First-principles data

r²SCAN+rVV10 predicts that an F atom (bonded to Mo, and to La of the surface; accepting 2 H bonds from O) of intact adsorbed MoF6 on hydroxylated (0001) slab of hexagonal La2O3 (OH coverage: 10.0 nm⁻²) (coverage 0.83 per nm²) (remark: one of several forms of this termination; the surface is metastable, as it has a lower form; a bond of the surface opens) has a bond length F-Mo of 2.04 Å, a bond length F-La (to the surface) of 2.55 Å, a shortest hydrogen-bond length from H to its acceptor (accepted from O) of 2.08 Å and a height above the adsorbate-free surface's top heavy atom of 0.8 Å.